| Crystal | System | Theory | Remark | Result |
|---|---|---|---|---|
| HfO2 | recoiling Hf atom, monoclinic baddeleyite structure, axes a < b < c, β = 99°, bonded to 7 O, 192-atom cell at 0 K, kicked about 3° off the line of one of its bonds, away from that neighbour, 16° from pointing at a bonded neighbour, 68° from the c axis, on a line that passes 0.6 Å from the O atom 2.1 Å ahead | r2SCAN molecular dynamics | - | greatest kinetic energy of any other atom (after a recoil of 11.9 eV) 1.2 eV; greatest kinetic energy of any other atom (after a recoil of 17.2 eV) 1.9 eV; greatest kinetic energy of any other atom (after a recoil of 20.6 eV) 2.3 eV; greatest kinetic energy of any other atom (after a recoil of 24.8 eV) 2.9 eV; greatest kinetic energy of any other atom (after a recoil of 29.7 eV) 3.7 eV; greatest kinetic energy of any other atom (after a recoil of 35.7 eV) 4.7 eV |
| amorphous SiO2 surface with 4.1 OH groups per square nanometer | reaction O-H* + O-SiMe(OMe)2* → (O)2SiMe(OMe)* + MeOH (later ligand exchange; following O-H* + SiMe(OMe)3 → O-SiMe(OMe)2* + MeOH; the grafted Si is bonded to one O of the surface), 1.45 nm² cell | HSE06-D3(BJ)//r2SCAN+rVV10 with a ωB97M-V cluster correction | not checked against measurements; one patch of a glass that a learned potential made | reaction energy (to the separated products) 0.69 eV; reaction energy (to the adsorbed products, before desorption) 0.36 eV; desorption energy of the gaseous product 0.32 eV |